[HSE06 on r2SCAN geometries] non-crystalline InGaZnO4, Zn atom (neighbours O at 1.81, 1.82 and 2.05 Å; nearest metal Ga at 2.94 Å; 2.38 Å from the defect) at an O vacancy (charge +1; the missing O was bonded to 2 Ga and 1 Zn; nearest metals Ga at 1.8 Å, Ga at 1.8 Å, Zn at 2.4 Å, Ga at 3.9 Å and In at 3.9 Å) (remark: not checked against measurements; a learned potential made the glass; the isotropic part lacks core polarization; this form is never the stable one in HSE06): isotropic ⁶⁷Zn hyperfine coupling = -5.7 MHz, principal ⁶⁷Zn hyperfine value (smallest in size) = -2.8 MHz, principal ⁶⁷Zn hyperfine value (middle in size) = -6.3 MHz, principal ⁶⁷Zn hyperfine value (largest in size) = -8.1 MHz